formula, case, method, remark, per-bond log10 TST rate (rate in s⁻¹) for 1 M etchant at T = 80 °C, per-bond log10 TST rate (rate in s⁻¹) for 1 M etchant at T = 160 °C
"YCl2(H2O)–OY(OH)2(H2O) + H3O⁺(aq) (Y–O acid hydrolysis, Y2O3 cluster model)", "3 more waters included explicitly, 1 mol dm⁻³ etchant, proceeds by hydrolysis", ωB97M-V/C-PCM//B3LYP-D4, "this method missed its lab check; the change with temperature is unreliable; the metal has fewer neighbors than in many solids, so may react far more easily than its film; the metal may hold too few waters; ωB97M-V's barriers on metals are below measured ones; forms with a further bridge, which can be much lower, were left out", 0.5, 2.5